r2SCAN run on amorphous ternary oxide containing indium and zinc in a mole ratio of 1 to 3, Zn atom (bonded to 3 O; to 4 O without the defect; 3.38 Å from the defect) at an O vacancy holding two H (charge +2; as one H on metal and a hydroxyl; the missing O was bonded to 4 Zn; nearest metals Zn at 1.9 Å, Zn at 1.9 Å, Zn at 2.1 Å, Zn at 3.2 Å and Zn at 3.4 Å) (remark: not checked against measurements; a learned potential made the glass; without the cell's charged background, about 0.2 eV higher per unit of positive charge; with the core hole its sign may differ) finished: initial-state ΔBE(Zn 1s) vs. the Zn mean in the defect-free film = 1.25 eV, initial-state zinc 1s core-electron binding energy minus that of the same atom without the defect = 0.77 eV
r2SCAN run on amorphous In-Ga-Zn-O (In:Ga:Zn = 1:1:4), Zn atom (with a share of the trapped electrons; neighbours O at 2.03, 2.03 and 2.04 Å; nearest metal Zn at 2.67 Å; 1.66 Å from the defect) at an O vacancy with one H 3.4 Å away (charge -1; as H on metal; the missing O was bonded to 1 Ga and 2 Zn; the metals nearest to the vacant site are Zn at 1.6 Å, Zn at 1.7 Å, Zn at 2.1 Å, Zn at 2.2 Å and Zn at 3.3 Å) (remark: not checked against measurements; a learned potential made the glass; it may ionize in a larger cell; metals trap two of the electrons, and in HSE06 such forms are almost never as stable as charge +1; includes a lasting rearrangement of the glass; without the cell's charged background, about 0.2 eV higher per unit of positive charge; with the core hole its sign may differ) finished: initial-state ΔBE(Zn 1s) vs. the Zn mean in the defect-free film = 0.66 eV, initial-state zinc 1s core-electron binding energy minus that of the same atom without the defect = 0.71 eV
r2SCAN run on amorphous ternary oxide containing indium and zinc in a mole ratio of 2 to 1, Zn atom (bonded to 4 O; 3.14 Å from the defect) at interstitial H (charge -1; as H on metal; nearest metals Zn at 2.0 Å, In at 2.0 Å, Zn at 2.0 Å, Zn at 2.3 Å and Zn at 3.1 Å) (remark: not checked against measurements; a learned potential made the glass; it may ionize in a larger cell; usually not the lowest form at this charge; without the cell's charged background, about 0.2 eV higher per unit of positive charge; with the core hole its sign may differ) finished: initial-state ΔBE(Zn 1s) vs. the Zn mean in the defect-free film = 0.17 eV, initial-state zinc 1s core-electron binding energy minus that of the same atom without the defect = 0.02 eV
r2SCAN run on amorphous ternary oxide containing indium and zinc in a mole ratio of 1 to 5, Zn atom (neighbours O at 1.90, 1.91 and 2.00 Å; nearest metal Zn at 3.03 Å; 2.76 Å from the defect) at an O vacancy (charge +2; the missing O was bonded to 3 In and 1 Zn; nearest metals In at 2.3 Å, In at 2.4 Å, In at 2.7 Å, Zn at 2.8 Å and Zn at 3.2 Å) (remark: not checked against measurements; a learned potential made the glass; without the cell's charged background, about 0.2 eV higher per unit of positive charge; with the core hole its sign may differ) finished: initial-state ΔBE(Zn 1s) vs. the Zn mean in the defect-free film = 1.07 eV, initial-state zinc 1s core-electron binding energy minus that of the same atom without the defect = 0.56 eV